Computed values

formula & space group & system & method & E$_{f}$ [eV] \\
\hline
AgCu2 & Fd-3m & neutral Cu vacancy, 24-atom cell, Ag-rich & DFT-PBEsol & 1.04 \\